Simulation summary

Ag₄Ge₂S₄TeSe [Cm] / PBEsol / V/N 23.5 Å³ per atom